1. tetragonal AlIn2N7Sc4 (space group I4mm): MACE-MPA-0 (machine-learned potential) (remark: without LO-TO splitting) highest phonon wavenumber at q = 0 (without LO–TO splitting) 700 1/cm
2. tetragonal Cd5S4Te (space group I-4): SevenNet-0 (machine-learned potential) (remark: without LO-TO splitting) highest phonon wavenumber at q = 0 (without LO–TO splitting) 255 1/cm
3. Pt5Pd3 (space group R-3m): EAM (force field) (remark: without LO-TO splitting) highest phonon wavenumber at q = 0 (without LO–TO splitting) 222 1/cm
4. tetragonal Cu2HgS4Si (space group I-42m): PBEsol (remark: without LO-TO splitting) highest phonon wavenumber at q = 0 (without LO–TO splitting) 500 1/cm
5. monoclinic InLaRb2Te4 (space group P2/m): SevenNet-0 (machine-learned potential) (remark: without LO-TO splitting) highest phonon wavenumber at q = 0 (without LO–TO splitting) 118 1/cm
6. rhombohedral Hg2MgTe4Zn (space group R3m): MACE-MPA-0 (machine-learned potential) (remark: without LO-TO splitting) highest phonon wavenumber at q = 0 (without LO–TO splitting) 247 1/cm
7. LaNi2Sb2 (space group I4/mmm): SevenNet-0 (machine-learned potential) (remark: without LO-TO splitting) highest phonon wavenumber at q = 0 (without LO–TO splitting) 193 1/cm
8. tetragonal Ba2FeNZn (space group P4/mmm): SevenNet-l3i5 (machine-learned potential) (remark: not the ground state; without LO-TO splitting) highest phonon wavenumber at q = 0 (without LO–TO splitting) 394 1/cm
9. tetragonal CLaOs2Zn2 (space group P4/mmm): PBEsol (remark: doubtful: two programs disagree under PBEsol; without LO-TO splitting) highest phonon wavenumber at q = 0 (without LO–TO splitting) 558 1/cm
10. orthorhombic manganese sulfate (MnSO4) (space group Cmcm): PBEsol (remark: without LO-TO splitting) highest phonon wavenumber at q = 0 (without LO–TO splitting) 1196 1/cm
11. rhombohedral In4Ni2Pt (space group R-3m): SevenNet-l3i5 (machine-learned potential) (remark: without LO-TO splitting) highest phonon wavenumber at q = 0 (without LO–TO splitting) 179 1/cm
12. hexagonal AsHfPTi (space group P63mc): HSE06 (remark: without LO-TO splitting) highest phonon wavenumber at q = 0 (without LO–TO splitting) 402 1/cm
13. Sc2Cu2Ga (space group P4/mbm): PET-MAD-S 1.6 (machine-learned potential) (remark: without LO-TO splitting) highest phonon wavenumber at q = 0 (without LO–TO splitting) 264 1/cm
14. orthorhombic Be2Mg2S3Te (space group Pmmm): PET-OMat-S (machine-learned potential) (remark: without LO-TO splitting) highest phonon wavenumber at q = 0 (without LO–TO splitting) 406 1/cm
15. PdAu5Zn4 (space group Cmmm): PET-OMat-S (machine-learned potential) (remark: without LO-TO splitting) highest phonon wavenumber at q = 0 (without LO–TO splitting) 168 1/cm
16. ScNiBi2 (space group P4/nmm): PET-OMat-S (machine-learned potential) (remark: without LO-TO splitting) highest phonon wavenumber at q = 0 (without LO–TO splitting) 160 1/cm
17. cubic Ca3MgO (space group Pm-3m): PBEsol (remark: without LO-TO splitting) highest phonon wavenumber at q = 0 (without LO–TO splitting) 254 1/cm
18. Ta2Ni12AlGa (space group I4/mmm): PET-OMat-S (machine-learned potential) (remark: without LO-TO splitting) highest phonon wavenumber at q = 0 (without LO–TO splitting) 328 1/cm
19. CrPt6Bi (space group P4/mmm): MACE-MPA-0 (machine-learned potential) (remark: without LO-TO splitting) highest phonon wavenumber at q = 0 (without LO–TO splitting) 195 1/cm
20. InGa2Al3Sb6 (space group R3): PET-MAD-S 1.6+D3(BJ) (machine-learned potential) (remark: without LO-TO splitting) highest phonon wavenumber at q = 0 (without LO–TO splitting) 320 1/cm
21. rhombohedral HgP4Sc4Te (space group R3m): MACE-MPA-0 (machine-learned potential) (remark: without LO-TO splitting) highest phonon wavenumber at q = 0 (without LO–TO splitting) 335 1/cm
22. Cs2SrF4 (space group I4/mmm): PBEsol (remark: without LO-TO splitting) highest phonon wavenumber at q = 0 (without LO–TO splitting) 361 1/cm
23. FeCo4Zn2Sn (space group P4/mmm): LDA (remark: without LO-TO splitting) highest phonon wavenumber at q = 0 (without LO–TO splitting) 302 1/cm
24. tetragonal CoFeIn (space group I4mm): MACE-MPA-0 (machine-learned potential) (remark: without LO-TO splitting) highest phonon wavenumber at q = 0 (without LO–TO splitting) 210 1/cm